Simulation summary

| compound | symmetry | case | functional | result |
|---|---|---|---|---|
| Cs2O11P4 | P21212 | - | hybrid DFT (HSE06) | magnetic moment per atom 0.00 μB/atom |
| Cs3InSb2 | C2/m | treated as non-magnetic | r2SCAN+rVV10 | formation energy per atom -0.61 eV atom⁻¹ |
| CdMn3O14Sb4 | P3121 | - | r2SCAN+U | theoretical direct band gap 1.37 eV |
| GeHgRb2Te6Zn2 | C2/c | temperature: 300 | Boltzmann equation in PET-MAD, on a structure that the potential relaxed and DFT didn't | mean phonon thermal conductivity κ_ph at room temperature from the Peierls-Boltzmann equation with a learned interatomic potential 0.31 W/(m K); κ_L along the highest-κ_L direction (BTE, MLIP, 300 K) 0.40 W/(m K); smallest eigenvalue of κ_lat (ML potential, phonon BTE, T = 300 K) 0.21 W/(m K); κ_L,max/κ_L,min at room temperature (MLIP, BTE) 1.89; average isotopically pure lattice thermal conductivity at room temperature (BTE, machine-learning potential) 0.31 W/(m K); avg. phonon linewidth/frequency (300 K, BTE, ML potential) 4.58 % |
| Bi2Cs3O12V3 | Cc | - | G0W0 from r2SCAN (with r2SCAN's spin-orbit coupling added) | smallest direct bandgap in single-shot GW (G₀W₀) with spin–orbit effects 4.79 eV; theoretical ΔE_g (direct minus fundamental, SOC-corrected G0W0) 0.00 eV |
| Nb2O4V | Pnnm | - | PBEsol+U, on the structure from r2SCAN+U | high-frequency dielectric constant 10.04 |
| MgCdSb4 | F222 | temperature: 600, bands: hse06, doping: 19 | Boltzmann transport with scattering in proportion to the density of states (r2SCAN's bands fitted to HSE06's, with spin-orbit coupling) | S (n_e = 10¹⁹ cm⁻³, T = 600 K, τ⁻¹ ∝ DOS) -156 μV/K; S (p = 10¹⁹ cm⁻³, T = 600 K, 1/τ ∝ DOS) 260 μV/K |
| BiRhS | P213 | temperature: 300, mass of: Rh, mass: 192.0 | Boltzmann equation in r2SCAN+rVV10, with Rh's mass set to 192 | off-diagonal share of the phonon thermal conductivity at room temperature from r2SCAN Boltzmann transport with one atomic species assigned a different mass 0.00 %; r2SCAN BTE 4ph share of heat-carrying phonon scattering at room temperature with mass substitution on one element 7.0 %; phonon MFP at 50% κ_L accumulation at room temperature from the r2SCAN BTE with the atomic mass of one element modified 153.9 nm; lattice thermal conductivity along the a axis at room temperature from the Boltzmann transport equation in r2SCAN with the atomic mass of one element changed 17.17 W/(m K); κ_l,b (300 K, BTE, r2SCAN, mass substitution on one element) 17.17 W/(m K); κ_L along c at room temperature (r2SCAN BTE, mass of one atomic species changed) 17.17 W/(m K) |
| O4SeSn | Pc | - | r2SCAN+rVV10 | magnetic moment per atom 0.00 μB/atom |
| zinc-blende BSb | - | - | hybrid DFT (HSE06) | theoretical band gap E_g 1.22 eV |
| B6MoRe2 | R-3m | - | hybrid DFT (HSE06) | theoretical band gap E_g 0.00 eV |
| BCoO3 | R-3c | temperature: 300, mass of: Co, mass: 27.0 | Boltzmann equation in r2SCAN, with Co's mass set to 27 | Tr(κ_ph)/3 at room temperature from the phonon Boltzmann equation at the r2SCAN level, with one atomic species assigned a different mass 79.70 W/(m K); phonon thermal conductivity κ_ph in the highest-κ direction at room temperature, from the Boltzmann equation with r2SCAN and a modified mass for one element 80.28 W/(m K); lattice thermal conductivity along the least conductive direction at room temperature (BTE, r2SCAN, one element's atomic mass modified) 78.54 W/(m K); κ_lat anisotropy ratio (max/min) at room temperature from the r2SCAN phonon BTE with mass substitution on a single element 1.02; orientationally averaged lattice thermal conductivity κ_l at room temperature with monoisotopic elements and mass substitution on one species (Peierls–Boltzmann equation, r2SCAN) 81.44 W/(m K); average frequency-normalised phonon broadening at room temperature from Boltzmann transport in r2SCAN with a modified mass for one element 0.32 % |